We ran HSE06+D3 on Hf4Se5S3 [Pm] (Pm order with 33% unlike pairs) and found that its calculated band gap is 1.1 eV.
When NbCo4Al3 [I4/mmm] (+1% biaxial strain in the (001) plane) is calculated with PBEsol+DMFT, the maximum dynamically screened moment of a d shell in the paramagnetic state is 0.355 Bohr magnetons, the highest instantaneous on-site magnetic moment of the d electrons is 1.702 Bohr magnetons and the quasiparticle mass renormalisation is 1.672.
We ran MACE-MPA-0 (machine-learned potential) on ScAgSe2 [P3m1] and found that its ΔH_f is -1.1 eV per atom.
When Cd2Be5S7 [R3m] is calculated with PET-OMat-S (machine-learned potential), the lowest Γ-point phonon frequency excluding acoustic modes (imaginary reported as negative) is 35.98 1/cm.
We ran HSEsol+SOC on C6H5I2N [P212121] (-1% biaxial strain in the (010) plane) and found that its calculated direct band gap is 3.735 eV.
We ran GGA-PBEsol on cubic perovskite barium ruthenate [Pm-3m] and found that its density of states N(E) averaged over approximately E_F ± 0.2 eV is 0.610 states/eV per atom, its near-E_F spin polarization is 4.66 % and its highest spin magnetic moment among all atomic sites is 0.986 Bohr magnetons.
When Cd5MgSe4Te2 [P3m1] is calculated with PET-OMat-S+D3(BJ) (machine-learned potential), the volume is 30 A^3/atom.
We ran GLLB-SC on Tl2GeSe3 [P-1] (+1.5% biaxial strain in the (001) plane) and found that its calculated band gap is 2.2 eV. When unstrained Tl2GeSe3 (triclinic, P-1) is measured, the band gap is 1.7 eV.
We ran vdW-DF on Ti5Ir3 [Im-3m] (remark: doubtful: it includes the strain energy of another functional's geometry) and found that its ΔH_f is -0.8 eV per atom.
When Ni7Zn3 [C2/m] (no spin) is calculated with r²SCAN, the density of states N(E) averaged over approximately E_F ± 0.4 eV is 1.070 states/eV per atom and the ΔE relative to the ferromagnetic (FM) start is 25.38 meV per Ni atom.
We ran r²SCAN on TiAg5 [P4/mmm] and found that its net magnetic moment μ is 0.2 μ_B/atom.
We ran GGA-PBEsol on Mg2FePtO6 [R-3] and found that its net magnetic moment μ is 0.2 μ_B/atom.